Calculated properties

* Ca3Ag2Sn4 (C2/m): DFT-r2SCAN orbital-resolved DOS at E$_F$ for Ca 3d (eV⁻¹ per Ca atom) 0.30, orbital-resolved DOS at E$_F$ for Ag 4d (eV⁻¹ per Ag atom) 0.073, orbital-resolved DOS at E$_F$ for Sn 5s (eV⁻¹ per Sn atom) 0.025, orbital-resolved DOS at E$_F$ for Sn 5p (eV⁻¹ per Sn atom) 0.49
* Sn$_2$LaBa (Cmcm, no. 63): DFT-r2SCAN orbital-resolved DOS at E$_F$ for Ba 5d (eV⁻¹ per Ba atom) 0.57, orbital-resolved DOS at E$_F$ for La 5d (eV⁻¹ per La atom) 0.61, orbital-resolved DOS at E$_F$ for La 4f (eV⁻¹ per La atom) 0.093, orbital-resolved DOS at E$_F$ for Sn 5s (eV⁻¹ per Sn atom) 0.016, orbital-resolved DOS at E$_F$ for Sn 5p (eV⁻¹ per Sn atom) 0.23
* Pd$_9$ZrCa$_2$ (P4/mmm, no. 123): DFT-r2SCAN orbital-resolved DOS at E$_F$ for Ca 3d (eV⁻¹ per Ca atom) 0.26, orbital-resolved DOS at E$_F$ for Zr 4d (eV⁻¹ per Zr atom) 0.48, orbital-resolved DOS at E$_F$ for Pd 4d (eV⁻¹ per Pd atom) 0.39
* AlNbTi$_2$ (Cmcm, no. 63): DFT-r2SCAN orbital-resolved DOS at E$_F$ for Ti 3d (eV⁻¹ per Ti atom) 0.80, orbital-resolved DOS at E$_F$ for Nb 4d (eV⁻¹ per Nb atom) 0.67, orbital-resolved DOS at E$_F$ for Al 3p (eV⁻¹ per Al atom) 0.35
* MoAlSb (I4mm): DFT-r2SCAN orbital-resolved DOS at E$_F$ for Mo 4d (eV⁻¹ per Mo atom) 0.20, orbital-resolved DOS at E$_F$ for Al 3p (eV⁻¹ per Al atom) 0.036, orbital-resolved DOS at E$_F$ for Sb 5s (eV⁻¹ per Sb atom) 0.001, orbital-resolved DOS at E$_F$ for Sb 5p (eV⁻¹ per Sb atom) 0.032
* Ga$_4$Cu$_4$Pd (I4/mmm, no. 139): DFT-r2SCAN orbital-resolved DOS at E$_F$ for Pd 4d (eV⁻¹ per Pd atom) 0.15, orbital-resolved DOS at E$_F$ for Cu 3d (eV⁻¹ per Cu atom) 0.092, orbital-resolved DOS at E$_F$ for Ga 4s (eV⁻¹ per Ga atom) 0.085, orbital-resolved DOS at E$_F$ for Ga 4p (eV⁻¹ per Ga atom) 0.28
* Bi$_3$Pd$_2$Ba$_2$ (Cmcm, no. 63): r2SCAN+rVV10 orbital-resolved DOS at E$_F$ for Ba 5d (eV⁻¹ per Ba atom) 0.30, orbital-resolved DOS at E$_F$ for Pd 4d (eV⁻¹ per Pd atom) 0.29, orbital-resolved DOS at E$_F$ for Bi 6s (eV⁻¹ per Bi atom) 0.022, orbital-resolved DOS at E$_F$ for Bi 6p (eV⁻¹ per Bi atom) 0.38
* Cu$_3$Ba$_2$LiSb$_4$ (P$\bar{4}$m2, no. 115): DFT-r2SCAN orbital-resolved DOS at E$_F$ for Ba 5d (eV⁻¹ per Ba atom) 0.19, orbital-resolved DOS at E$_F$ for Cu 3d (eV⁻¹ per Cu atom) 0.19, orbital-resolved DOS at E$_F$ for Sb 5s (eV⁻¹ per Sb atom) 0.030, orbital-resolved DOS at E$_F$ for Sb 5p (eV⁻¹ per Sb atom) 0.56
* PdBiF$_6$ (Fm$\bar{3}$m, no. 225): DFT-r2SCAN orbital-resolved DOS at E$_F$ for Bi 6s (eV⁻¹ per Bi atom) 0.033, orbital-resolved DOS at E$_F$ for Bi 6p (eV⁻¹ per Bi atom) 0.046, orbital-resolved DOS at E$_F$ for Pd 4d (eV⁻¹ per Pd atom) 0.89, orbital-resolved DOS at E$_F$ for F 2p (eV⁻¹ per F atom) 0.10
* TiScO (P4/nmm, no. 129): DFT-r2SCAN orbital-resolved DOS at E$_F$ for Sc 3d (eV⁻¹ per Sc atom) 0.56, orbital-resolved DOS at E$_F$ for Ti 3d (eV⁻¹ per Ti atom) 1.11, orbital-resolved DOS at E$_F$ for O 2p (eV⁻¹ per O atom) 0.049
* La4CoCd (F-43m): DFT-r2SCAN orbital-resolved DOS at E$_F$ for La 5d (eV⁻¹ per La atom) 0.81, orbital-resolved DOS at E$_F$ for La 4f (eV⁻¹ per La atom) 0.075, orbital-resolved DOS at E$_F$ for Co 3d (eV⁻¹ per Co atom) 0.49, orbital-resolved DOS at E$_F$ for Cd 4d (eV⁻¹ per Cd atom) 0.010
* Pd$_3$ZrSc (C2/m, no. 12): DFT-r2SCAN orbital-resolved DOS at E$_F$ for Sc 3d (eV⁻¹ per Sc atom) 0.43, orbital-resolved DOS at E$_F$ for Zr 4d (eV⁻¹ per Zr atom) 0.98, orbital-resolved DOS at E$_F$ for Pd 4d (eV⁻¹ per Pd atom) 0.14
* GaSc$_4$Te$_2$Se (P2/m, no. 10): DFT-r2SCAN orbital-resolved DOS at E$_F$ for Sc 3d (eV⁻¹ per Sc atom) 0.62, orbital-resolved DOS at E$_F$ for Ga 4s (eV⁻¹ per Ga atom) 0.002, orbital-resolved DOS at E$_F$ for Ga 4p (eV⁻¹ per Ga atom) 0.20, orbital-resolved DOS at E$_F$ for Te 5s (eV⁻¹ per Te atom) 0.002, orbital-resolved DOS at E$_F$ for Te 5p (eV⁻¹ per Te atom) 0.073, orbital-resolved DOS at E$_F$ for Se 4p (eV⁻¹ per Se atom) 0.034
* Ti2VNi12Al (P-6m2): DFT-r2SCAN orbital-resolved DOS at E$_F$ for Ti 3d (eV⁻¹ per Ti atom) 0.075, orbital-resolved DOS at E$_F$ for V 3d (eV⁻¹ per V atom) 0.40, orbital-resolved DOS at E$_F$ for Ni 3d (eV⁻¹ per Ni atom) 0.14, orbital-resolved DOS at E$_F$ for Al 3p (eV⁻¹ per Al atom) 0.15
* CaPt7Bi2P2 (I4/mmm): DFT-r2SCAN orbital-resolved DOS at E$_F$ for Ca 3d (eV⁻¹ per Ca atom) 0.30, orbital-resolved DOS at E$_F$ for Pt 5d (eV⁻¹ per Pt atom) 0.25, orbital-resolved DOS at E$_F$ for Bi 6s (eV⁻¹ per Bi atom) 0.055, orbital-resolved DOS at E$_F$ for Bi 6p (eV⁻¹ per Bi atom) 0.52, orbital-resolved DOS at E$_F$ for P 3p (eV⁻¹ per P atom) 0.43
* Sn$_2$AgBaS$_6$ (C2/c, no. 15): r2SCAN+rVV10 orbital-resolved DOS at E$_F$ for Ag 4d (eV⁻¹ per Ag atom) 0.63, orbital-resolved DOS at E$_F$ for Ba 5d (eV⁻¹ per Ba atom) 0.039, orbital-resolved DOS at E$_F$ for Sn 5s (eV⁻¹ per Sn atom) 0.008, orbital-resolved DOS at E$_F$ for Sn 5p (eV⁻¹ per Sn atom) 0.023, orbital-resolved DOS at E$_F$ for S 3p (eV⁻¹ per S atom) 0.39
* La5Ru3 (P-1): DFT-r2SCAN orbital-resolved DOS at E$_F$ for La 5d (eV⁻¹ per La atom) 0.70, orbital-resolved DOS at E$_F$ for La 4f (eV⁻¹ per La atom) 0.061, orbital-resolved DOS at E$_F$ for Ru 4d (eV⁻¹ per Ru atom) 0.37
* ZrVGa (Pnma): DFT-r2SCAN orbital-resolved DOS at E$_F$ for Zr 4d (eV⁻¹ per Zr atom) 0.62, orbital-resolved DOS at E$_F$ for V 3d (eV⁻¹ per V atom) 0.65, orbital-resolved DOS at E$_F$ for Ga 4s (eV⁻¹ per Ga atom) 0.006, orbital-resolved DOS at E$_F$ for Ga 4p (eV⁻¹ per Ga atom) 0.14
* AlBe$_4$Pd (F$\bar{4}$3m, no. 216): DFT-r2SCAN orbital-resolved DOS at E$_F$ for Pd 4d (eV⁻¹ per Pd atom) 0.22, orbital-resolved DOS at E$_F$ for Al 3p (eV⁻¹ per Al atom) 0.14
* WC-type NbN: DFT-r2SCAN orbital-resolved DOS at E$_F$ for Nb 4d (eV⁻¹ per Nb atom) 0.12, orbital-resolved DOS at E$_F$ for N 2p (eV⁻¹ per N atom) 0.030
* InTa$_3$ (P4/mmm, no. 123): DFT-r2SCAN orbital-resolved DOS at E$_F$ for Ta 5d (eV⁻¹ per Ta atom) 0.55, orbital-resolved DOS at E$_F$ for In 5s (eV⁻¹ per In atom) 0.015, orbital-resolved DOS at E$_F$ for In 5p (eV⁻¹ per In atom) 0.13
* Sr2MgReO6 (I4/m): DFT-r2SCAN orbital-resolved DOS at E$_F$ for Sr 4d (eV⁻¹ per Sr atom) 0.080, orbital-resolved DOS at E$_F$ for Re 5d (eV⁻¹ per Re atom) 2.01, orbital-resolved DOS at E$_F$ for O 2p (eV⁻¹ per O atom) 0.21
* Tc2Cl8F (C2/m): r2SCAN+rVV10 orbital-resolved DOS at E$_F$ for Tc 4d (eV⁻¹ per Tc atom) 1.32, orbital-resolved DOS at E$_F$ for Cl 3p (eV⁻¹ per Cl atom) 0.52, orbital-resolved DOS at E$_F$ for F 2p (eV⁻¹ per F atom) 0.023
* Fe3CoAs4 (Pm): DFT-r2SCAN orbital-resolved DOS at E$_F$ for Fe 3d (eV⁻¹ per Fe atom) 0.52, orbital-resolved DOS at E$_F$ for Co 3d (eV⁻¹ per Co atom) 0.46, orbital-resolved DOS at E$_F$ for As 4s (eV⁻¹ per As atom) 0.026, orbital-resolved DOS at E$_F$ for As 4p (eV⁻¹ per As atom) 0.13